Computed values

Within r²SCAN, the platinum tin telluride PtSnTe (Pca21, #29) is found to have a crystal density of 10.46 g cm⁻³, an E_hull (compound itself excluded from the hull) of -93 meV per atom and a cohesive energy of 4.28 eV/atom. Within r²SCAN, a (112) slab of Zr2Al intermetallic (I4/mcm, #140) is found to have an E_surf of 1.81 J/m^2. Silver on the zinc site (AgZn) in ZnH2C4O4 (C2/c, #15) was studied in the study of a defect (r²SCAN, against HSE06's band edges), where its defect formation energy (DFE) with E_F at the center of the band gap, under defect-favoring growth conditions equals 2.25 eV. Within r²SCAN, Rh2Pt3 intermetallic (I4/mmm, #139) is found to have an enthalpy of formation of -0.03 eV/atom. Within r²SCAN+rVV10, the strontium zinc arsenide SrZn2As2 (P-3m1, #164) is found to have an enthalpy of formation of -0.81 eV/atom. Within HSE, Cr2SiO4 (Fddd) is found to have a computed E_g^dir of 4.15 eV. Within r²SCAN, a (021) slab of platinum telluride Pt3Te2 (Cmcm, #63) (remark: perhaps lowered by a distortion) is found to have an E_surf of 0.21 J/m^2. Within r²SCAN, the lutetium copper sulfide LuCuS2 (Pnma, #62) is found to have a net spin moment of 0.00 μ_B/atom.